Simulation summary

formula, system, functional, remark, result
α-Al₂O₃, "Cl(O)-F(O), charge 0, atom: F with 2 Al at 1.75 to 1.88 Å and 2 O at 2.28 Å, part of the defect", PBEsol ΔSCF on r2SCAN geometries, "such values missed their lab check, which had only other elements", F 1s core-level binding energy shift relative to substitutional F on the O site in charge state +1 -2.64 eV
(101) surface of α-cristobalite SiO₂ with Si-CH₃ groups at a coverage of 4.9 nm⁻², "F atom (in F5W; bonded to W; one of 5 alike) of reacted WF6 (split into CH3F5W (with CH3 from the slab, with no bond to the surface) and F (on Si)), adsorbate coverage of 0.61 per nm²", PBEsol ΔSCF on r2SCAN+rVV10 geometries, not checked against measurements; other products may be lower, F 1s core-level shift with respect to W-bound F in gaseous WF₆ -2.08 eV
hydroxylated m-HfO₂(1̄11) slab with 2.3 singly coordinated and 2.3 bridge-bonded OH groups per nm² of surface, "F atom (bonded to C; one of 2 alike) of intact adsorbed CHF3, adsorbate coverage of 0.76 per nm²", PBEsol ΔSCF on r2SCAN+rVV10 geometries, not checked against measurements, F 1s core-level shift with respect to C-bound F in gaseous CHF₃ -0.90 eV